amorphous multicomponent oxide with In, Ga and Zn cations in a mole ratio of 1:4:1, O atom (bonded to 2 In and 1 Ga; 3.39 Å from the defect) at interstitial H (charge -1; as H on metal; nearest metals Ga at 1.6 Å, Ga at 2.5 Å, In at 2.7 Å, Ga at 2.9 Å and Ga at 3.4 Å)
functional: r²SCAN
remark: such values missed their lab check; a learned potential made the glass; usually not the lowest form at this charge
¹⁷O quadrupolar coupling constant C_Q: 5.34 MHz
electric field gradient asymmetry parameter: 0.43